Calculated properties

We ran optB88-vdW//rev-vdW-DF2 on the reaction cyclo[CCCHCH(O)CH]* → CHCCCHCHO* on Rh(100) (remark: not checked against measurements) and found that its reaction energy for separately adsorbed reactants and products is -0.62 eV.
We ran DD-PBE0 on HSE06 geometries on Cd substituting for Sn in rutile tin(IV) oxide (P4_2/mnm) (charge 0, spin 1, about D2h symmetry, nucleus: Sn with 6 O at 2.06 to 2.07 Å, 4.21 Å from the atom with the most spin, mean of 8 alike) and found that its net spin within the atom's Voronoi cell is 0.000 electrons.